ordered Zn0.4Cd0.6Te in I-4m2, #119 by DFT (PBEsol) (remark: doubtful: two programs disagree under PBEsol) → average ε∞ 9.108, directionally averaged long-wavelength refractive index 3.018
LuScTi4Co6 in I4/mmm, #139 by r2SCAN meta-GGA → DOS near EF (about ±0.4 eV) 0.438 states/eV per atom, spin polarisation near the Fermi level 63.08 %, highest spin moment of any atom 1.326 μ_B, mixing energy relative to ScTi2Co3 and LuTi2Co3 in the P4/mmm structure -62.31 meV/atom